At the PBEsol level, Ag3La in Fm-3m (remark: doubtful) shows a density of states within about 0.4 eV of the Fermi level of 0.545 states/eV per atom.

At the LDA (VWN) level, TaP4 in P4/mmm shows a density of states within about 0.2 eV of the Fermi level of 0.400 states/eV per atom.

At the PET-OMat-S (machine-learned potential) level, Cu_Zn in monoclinic ZnNa2GeO4 in C2/m, monoclinic (1-in-4 replacement) shows a substitution energy of 1.89 eV.

At the r²SCAN+rVV10 level, orthorhombic ZnCd2MgS2O2 in Amm2, orthorhombic shows a transverse speed of sound in a polycrystal of 1.855 km/s and an elastic Debye temperature of 235.6 K.

At the PBEsol level, a (110)-oriented surface of zincblende boron monophosphide (11.2 Å thin film) shows a surface energy of 2.19 J/m2.

At the PBE0@PBE level, a (100)-oriented surface of β-gallium sesquioxide in C2/m, monoclinic (17.9 Å thin film) shows a calculated smallest direct gap of 4.735 eV. As measured, bulk Ga2O3 (β, monoclinic, C2/m) has a smallest direct gap of 4.76 eV.

According to LDA, Al_i⁰ in trigonal AlGa5N4As2 in P3m1, trigonal (36-atom supercell, referenced to the pure elements) (remark: doubtful: it includes the strain energy of another functional's geometry) has a defect formation energy of 0.40 eV.

At the PBEsol level, Fe2SeO6 in P42/mnm (remark: not the ground state) shows a density of 5.714 g/cm³, a mean distance to the nearest neighbour of 1.868 Å, a lattice constant a of 4.363 Å, a lattice constant c of 8.751 Å and a mean distance from Se to its 6 nearest neighbours of 1.933 Å.